DFT results

At the DFT (PBEsol) level, Hf2TiV6Mn3 (space group Immm) shows a compression modulus of 186 GPa.
At the r²SCAN+D3(BJ) level, Ca2In2S5 (space group P-3m1) (under biaxial strain of +1.6% in the (0001) plane, other dimensions fixed) shows a lowest zone-centre optic mode frequency (negative when imaginary) of 30.45 cm-1.
According to HSE06 hybrid DFT, gamma-CsPbI3 (space group Pnma) (-1% (001) biaxial strain) has a calculated Eg (direct) of 3.320 eV, a strain energy per atom of 0.580 meV/atom and a mean in-plane normal stress in the tension-positive convention of -0.199 GPa.
According to mBJ, VInAsF6 (space group P3) has a maximum local spin moment of 2.776 Bohr magnetons.